First-principles data

* Ta5Pd2 intermetallic [I4/mmm], +2.4% biaxial strain parallel to (001), zero out-of-plane strain: EAM (force field) E_strained − E_unstrained 23.07 meV per atom, average of the two in-plane principal stresses (tension taken as positive) 8.425 GPa
* gadolinium lutetium cobalt silicide (GdLuCo2Si2) [Imma]: LDA+U net magnetic moment μ 1.24 Bohr magnetons per atom
* palladium boride (Pd2B) [Pnnm]: DFT-r2SCAN DOS near EF (about ±0.2 eV) 0.258 states/eV per atom
* BeCu2SnSeS3 [P1], at 5 GPa: DFT-HSE06 (remark: without LO-TO splitting) highest Γ-point phonon frequency 569 cm-1
* Hf4ZrS9Te [P3m1], +3% [11-20] uniaxial strain, lateral dimensions fixed: r2SCAN+D3(BJ) min. optical phonon freq. at Γ (imag. as negative) 11.64 cm-1
* copper (Cu), [110] axis strained uniaxially by +1%: DFT-r2SCAN resistivity ρ at 300 K 1.7 μΩ·cm; vs lab value: unstrained Cu (fcc, Fm-3m): resistivity 1.69 μΩ cm (298 K)
* hafnium rhenium silicide (HfReSi) [P-62m]: DFT-r2SCAN ΔHf -0.84 eV atom⁻¹
* ordered Sn0.125Ge0.125Si0.75 [Amm2]: DFT (LDA) (remark: doubtful: it includes the strain energy of another functional's geometry) ΔHf 0.08 eV atom⁻¹